Computed values

GFN1-xTB (tight binding) run on InAl4P5 [R3m] finished: lowest optical phonon at the zone centre (negative if imaginary) = 42.94 cm⁻¹
r2SCAN meta-GGA run on AgAlO2 [P63/mmc], +1% biaxial strain in the (0001) plane finished: lowest optical phonon at the zone centre (negative if imaginary) = 47.79 cm⁻¹, mean lattice thermal conductivity at 300 K = 37.11 W/(m K), lattice thermal conductivity across the c axis at 300 K = 38.65 W/(m K), lattice thermal conductivity along the c axis at 300 K = 34.02 W/(m K), mean lattice thermal conductivity at 300 K with a single isotope of each element = 37.56 W/(m K)
HSE06 hybrid DFT run on W2MoRu [Fm-3m], using the Nb2MoRu cell parameters finished: lowest optical phonon at the zone centre (negative if imaginary) = -122.0 cm⁻¹
DFT (PBEsol) run on HfTiSi2O8 [C222], -2.25% uniaxial strain along [010] finished: lowest optical phonon at the zone centre (negative if imaginary) = 120.4 cm⁻¹
SevenNet-l3i5 (machine-learned potential) run on CdZn4Se2Te3 [R3m], using the CdZn4S2Te3 cell parameters finished: lowest optical phonon at the zone centre (negative if imaginary) = 22.83 cm⁻¹
r²SCAN+rVV10 run on NbMnTe4 [P2/m] finished: lowest optical phonon at the zone centre (negative if imaginary) = 36.79 cm⁻¹
DFT (PBEsol) run on LaTaSi3 [P63/mmc] finished: lowest optical phonon at the zone centre (negative if imaginary) = 92.31 cm⁻¹, resistivity from phonons at 300 K (in the basal plane) = 53.91 μΩ cm, resistivity from phonons at 300 K (along c) = 36.32 μΩ cm, electron-phonon coupling constant λ = 0.545, electrons' mean free path at 300 K = 5.620 nm
r2SCAN meta-GGA run on Ga4Se3S5 [P1], (001) plane strained biaxially by -1.2% finished: lowest optical phonon at the zone centre (negative if imaginary) = 53.34 cm⁻¹, mean electronic relative permittivity = 6.306, long-wavelength refractive index (mean over directions) = 2.511
SevenNet-0+D3(BJ) (machine-learned potential) run on Mg2C [Fm-3m], +1.5% biaxial strain in the (001) plane finished: lowest optical phonon at the zone centre (negative if imaginary) = 335.1 cm⁻¹
r2SCAN meta-GGA run on NbRhSi [F-43m] finished: lowest optical phonon at the zone centre (negative if imaginary) = 248.9 cm⁻¹, mean lattice thermal conductivity at 300 K = 43.49 W/(m K), mean lattice thermal conductivity at 300 K with a single isotope of each element = 43.72 W/(m K)
PET-OMat-S (machine-learned potential) run on B2NP [P-4m2], (110) plane strained biaxially by +3% finished: lowest optical phonon at the zone centre (negative if imaginary) = 246.0 cm⁻¹
rVV10 run on carbonyl sulphide (COS) [R3m], pressure: 4.5 GPa finished: lowest optical phonon at the zone centre (negative if imaginary) = 169.3 cm⁻¹
MACE-MPA-0 (machine-learned potential) run on Zr3SiSe [Cmcm], (001) plane strained biaxially by +0.8% finished: lowest optical phonon at the zone centre (negative if imaginary) = 61.09 cm⁻¹
DFT (PBEsol) run on MgCd2Se3 [Cc] finished: lowest optical phonon at the zone centre (negative if imaginary) = 35.40 cm⁻¹
MACE-MPA-0 (machine-learned potential) run on FeCoNi [I4mm] finished: lowest optical phonon at the zone centre (negative if imaginary) = 133.9 cm⁻¹
r2SCAN meta-GGA run on AuSiAs [R3m] finished: lowest optical phonon at the zone centre (negative if imaginary) = 85.12 cm⁻¹, mean electronic relative permittivity = 11.25, long-wavelength refractive index (mean over directions) = 3.354
rVV10 run on ScSbSe3 [P21/m], uniaxial strain ∥ [100]: +2% finished: lowest optical phonon at the zone centre (negative if imaginary) = 48.70 cm⁻¹
r2SCAN meta-GGA run on CsPbBiF6 [P312] finished: lowest optical phonon at the zone centre (negative if imaginary) = -108.7 cm⁻¹, mean electronic relative permittivity = 2.302, long-wavelength refractive index (mean over directions) = 1.517, birefringence (extraordinary less ordinary index) = -0.124
r2SCAN meta-GGA run on Pd5Ge [C2/m], using the Ni5Ge cell parameters finished: lowest optical phonon at the zone centre (negative if imaginary) = 157.7 cm⁻¹
r2SCAN meta-GGA run on Al3NPAs [Imm2], pressure: 5 GPa finished: lowest optical phonon at the zone centre (negative if imaginary) = 104.8 cm⁻¹, mean lattice thermal conductivity at 300 K = 29.39 W/(m K), mean lattice thermal conductivity at 300 K with a single isotope of each element = 29.39 W/(m K)
MACE-MPA-0 (machine-learned potential) run on TaPdSi [P-62m] finished: lowest optical phonon at the zone centre (negative if imaginary) = 85.29 cm⁻¹
HSE06 hybrid DFT run on Sr2AlVO6 [Fm-3m] finished: lowest optical phonon at the zone centre (negative if imaginary) = 136.5 cm⁻¹
r2SCAN meta-GGA run on Ti2PdPtZn2In2 [P-4m2] finished: lowest optical phonon at the zone centre (negative if imaginary) = -36.31 cm⁻¹
optPBE-vdW run on PtTe5 [Cmmm], pressure: 4.5 GPa finished: lowest optical phonon at the zone centre (negative if imaginary) = 33.90 cm⁻¹